Computed values

Formula  Space group  Case  Functional  Remark  Result
ordered Hf<sub>0.5</sub>Zr<sub>0.5</sub>O<sub>2</sub>  Pc  pair made of a vacant O site and an Y dopant on a Zr site, polar orthorhombic phase, Hf and Zr in alternate (001) planes, charge 0, spin 1/2, on the O site with 1 Hf and 2 Zr at a mean 2.11 Å, about C1 symmetry, nucleus: O with 2 Hf at 2.08 to 2.16 Å, 1 Zr at 2.13 Å and 1 Y at 3.00 Å, 4.78 Å from the atom with the most spin  r²SCAN on HSE06 geometries  in a test radical the isotropic part was over 25% off the all-electron value  a<sub>iso</sub>(¹⁷O) -10.1 MHz; anisotropic part b of the ¹⁷O hyperfine interaction (A∥ = a<sub>iso</sub> + 2b) -3.68 MHz
clean Mo(110) + 10.7 H/nm²  -  recoil ejection of Mo from the surface, Mo launched straight out along the surface normal, 10×Mo-Mo + 3×Mo-H bonds, 1.06 Å under the highest atom, A = 0.84 nm², T = 0 K  r²SCAN molecular dynamics  not checked against measurements  estimated residual outward kinetic energy of Mo after escape, for a recoil energy of 8.651 eV 0.21 eV; estimated residual outward kinetic energy of Mo after escape, for a recoil energy of 11.46 eV 3.21 eV
amorphous InZnO_x (In/Zn = 1/2)  -  O atom (bonded to 4 In; 3.22 Å from the defect) at an O vacancy holding two H (charge +2; as one H on metal and a hydroxyl; the missing O was bonded to 2 In and 2 Zn; nearest metals Zn at 1.9 Å, In at 2.4 Å, Zn at 2.7 Å, In at 2.7 Å and Zn at 3.1 Å)  HSE06 on r²SCAN geometries  such values missed their lab check; a learned potential made the glass  C_Q(¹⁷O) 2.15 MHz
Sn diffusion in bulk hcp Ru  -  -  DFT (PBEsol)  the same calculation in r2SCAN missed its lab check  Q (formation + migration) 5.06 eV